a 2-atom Co cluster on bare Ge(100), with buckled dimers (p(2×2)), lowest form found, including any reaction with the surface by DFT-PBEsol (remark: the same calculation in r2SCAN+rVV10 missed its lab check; an atom lies within the surface; it reacts with the surface, and a lower structure may well be missing) => energy per atom relative to the bulk metal 0.26 eV